Computed values

Crystal	System	Theory	Remark	min. Zn-Ir bond length (to surface) [Å]	Maximum Zn–Ir bond distance to the substrate [Å]	Height relative to the topmost heavy atom of the surface before adsorption [Å]
uncovered (111) face of iridium	Zn atom (bonded to 3 Ir of the surface) of the adsorbed product of the step ZnEt* → Zn* + Et* (earlier: ZnEt2 dissociates at its bond to Et), coverage 0.98 per nm²	r2SCAN+rVV10	the product may have lower forms	2.49	2.56	2.0